Computed values

The (10-10) surface of Zn2Al7 (space group P-31m) (4.2 Å film) was studied in DFT (r2SCAN), where its mean NN distance equals 2.779 angstrom, its film thickness t from the outermost nuclear positions equals 2.853 angstrom and its shortest nearest-neighbor distance equals 2.702 angstrom.
Within DFT (r2SCAN), a (1 1 0) slab of Hg2SeTe (space group Pmn21) (4.0 Å film) is found to have a mean NN distance of 2.553 angstrom, a film thickness t from the outermost nuclear positions of 3.380 angstrom and a shortest nearest-neighbor distance of 2.458 angstrom.
Within DFT (r2SCAN), a (1 0 1) slab of intermetallic Fe5Pt4Pd (space group P4/mmm) (10.6 Å film) is found to have a mean NN distance of 2.567 angstrom, a film thickness t from the outermost nuclear positions of 10.17 angstrom and a shortest nearest-neighbor distance of 2.404 angstrom.
Within DFT (r2SCAN), a (11-20) slab of magnesium iridium rhodium germanide Mg4IrRhGe2 (space group P-6m2) (6.4 Å film) is found to have a mean NN distance of 2.607 angstrom, a film thickness t from the outermost nuclear positions of 4.622 angstrom and a shortest nearest-neighbor distance of 2.340 angstrom.
A film with its surfaces parallel to the (001) planes of Sr2NF (about 13 Å thick, with Cl for the outermost F) was studied in DFT (PBEsol), where its mean NN distance equals 2.555 angstrom, its vertical distance between the top and bottom atoms equals 12.07 angstrom and its nearest-neighbour distance from a substitution site to the rest of the slab equals 2.919 angstrom.
A (100) film of HfRhPtIn (about 8 Å thick, with Ga for the outermost In) was studied in DFT (PBEsol), where its mean NN distance equals 2.662 angstrom, its vertical distance between the top and bottom atoms equals 6.435 angstrom and its nearest-neighbour distance from a substitution site to the rest of the slab equals 2.700 angstrom.
The (010) surface of CuGeO3 (space group P21/c) (10.1 Å film) was studied in hybrid DFT (HSE06), where its mean NN distance equals 1.779 angstrom, its film thickness t from the outermost nuclear positions equals 10.01 angstrom and its shortest nearest-neighbor distance equals 1.679 angstrom.
A (1 0 0) slab of magnesium beryllium tin arsenide MgBeSn2As4 (space group I-4) (5.8 Å film) was studied in hybrid DFT (HSE06), where its mean NN distance equals 2.371 angstrom, its film thickness t from the outermost nuclear positions equals 5.041 angstrom and its shortest nearest-neighbor distance equals 2.150 angstrom.
A (010) film of Ru3Ga2Al (about 13 Å thick ({110} on the underlying cubic axes), with Ge for the outermost Ga) was studied in DFT (PBEsol), where its mean NN distance equals 2.573 angstrom, its vertical distance between the top and bottom atoms equals 10.53 angstrom and its nearest-neighbour distance from a substitution site to the rest of the slab equals 2.569 angstrom.
A (1 0 1) slab of intermetallic Ta5W (space group P4/mmm) (12.4 Å film) was studied in DFT (r2SCAN), where its mean NN distance equals 2.755 angstrom, its film thickness t from the outermost nuclear positions equals 11.03 angstrom and its shortest nearest-neighbor distance equals 2.631 angstrom.
The (010) surface of MgCuInTe3 (space group Cm) (6.6 Å film) was studied in hybrid DFT (HSE06), where its mean NN distance equals 2.646 angstrom, its film thickness t from the outermost nuclear positions equals 4.878 angstrom and its shortest nearest-neighbor distance equals 2.543 angstrom.
Within DFT (r2SCAN), a (0 0 1) slab of Pb4SSe2Te (space group C2/m) (14.2 Å film) is found to have a mean NN distance of 2.849 angstrom, a film thickness t from the outermost nuclear positions of 14.30 angstrom and a shortest nearest-neighbor distance of 2.734 angstrom.
Within DFT (r2SCAN), a (10-10) slab of intermetallic Mg5In (space group R32) (6.3 Å film) is found to have a mean NN distance of 3.050 angstrom, a film thickness t from the outermost nuclear positions of 4.767 angstrom and a shortest nearest-neighbor distance of 3.001 angstrom.
Within hybrid DFT (HSE06), the (110) surface of Cd2SnO4 (space group C2/m) (12.5 Å film) is found to have a mean NN distance of 2.074 angstrom, a film thickness t from the outermost nuclear positions of 10.74 angstrom and a shortest nearest-neighbor distance of 1.975 angstrom.
Within DFT (r2SCAN), a (1 0 0) slab of lanthanum platinum antimonide LaPt3Sb (space group I4mm) (12.5 Å film) is found to have a mean NN distance of 2.660 angstrom, a film thickness t from the outermost nuclear positions of 12.09 angstrom and a shortest nearest-neighbor distance of 2.532 angstrom.
A film with its surfaces parallel to the (11-20) planes of intermetallic CoCu2Al (about 8 Å thick, with Ti for the outermost Al) was studied in DFT (PBEsol), where its mean NN distance equals 2.341 angstrom, its vertical distance between the top and bottom atoms equals 7.035 angstrom and its nearest-neighbour distance from a substitution site to the rest of the slab equals 2.094 angstrom.